DFT results

compound, symmetry, system, method, result
KGaP4O12, C2/m, -, r2SCAN, E_form -2.3 eV per atom
Mg2AuAlSe4, I-42m, holes, r²SCAN + spin-orbit coupling, "S (900 K, doping 1e+18 cm⁻³) 833 uV/K; S (900 K, doping 1e+19 cm⁻³) 635 uV/K; S (900 K, doping 1e+20 cm⁻³) 437 uV/K; S (900 K, doping 1e+21 cm⁻³) 241 uV/K"
TaO₅As, P4/n, -, r2SCAN, static ε_r 15
γ-AlLiSiO₄, -, 600 K, r2SCAN, upper cut-off frequency enclosing 50% of the integrated spectral thermal conductivity κ(ω) for 100 nm grains 79 cm⁻¹; upper cut-off frequency enclosing 90% of the integrated spectral thermal conductivity κ(ω) for 100 nm grains 279 cm⁻¹
TbNi4Si, Cmmm, -, r2SCAN, "Tb rms displacement from equilibrium along a, ⟨u_a²⟩^(1/2), at 298 K 0.069 Å; rms displacement of Tb along the b axis at 298 K 0.073 Å; rms vibrational amplitude of terbium in the c direction at 298 K 0.083 Å; Ni rms displacement from equilibrium along a, ⟨u_a²⟩^(1/2), at 298 K 0.077 Å; rms displacement of Ni along the b axis at 298 K 0.077 Å; rms vibrational amplitude of nickel in the c direction at 298 K 0.065 Å"
SrGe3S4, Pm, holes, HSE06 + spin-orbit coupling, "S (600 K, doping 1e+18 cm⁻³) 608 uV/K; S (600 K, doping 1e+19 cm⁻³) 410 uV/K; S (600 K, doping 1e+20 cm⁻³) 216 uV/K; S (600 K, doping 1e+21 cm⁻³) 60 uV/K"
InPt₅As, P4/mmm, electrons, HSE06 + spin-orbit coupling, maximum power factor per unit relaxation time (PF/τ) at 300 K 0.44 ×10¹⁰ W/(m K² s); maximum power factor per unit relaxation time (PF/τ) at 600 K 2.4 ×10¹⁰ W/(m K² s); maximum power factor per unit relaxation time (PF/τ) at 900 K 5.9 ×10¹⁰ W/(m K² s)
Fe(NH₃)₂C₂O₄, C2/c, -, r²SCAN+U+rVV10, mean on-site force constant Φ_ii of Fe 174 N/m; mean on-site force constant Φ_ii of C 865 N/m; mean on-site force constant Φ_ii of O 416 N/m; mean on-site force constant Φ_ii of N 805 N/m; mean on-site force constant Φ_ii of H 269 N/m